Calculated properties

Compound  Symmetry  Case  Functional  Result  experiment
monoclinic TiCrV2O8  C2/m  -  LDA  net magnetization 0.2 μB per atom  -
tetragonal HfSiO4 (hafnium silicate)  I41md  -  PBE0@PBE  calculated VBM–CBM gap 6.0 eV  HfSiO4 (amorphous): band gap 6.0 eV
Heusler LaCu2In(110) surface  -  9.6-Å-thick slab  SevenNet-l3i5 (machine-learned potential)  surface energy σ 0.7 J m⁻²  -
cubic CsKAgSbCl6  F-43m  -  r2SCAN  electron effective mass m* 0.37 m0  -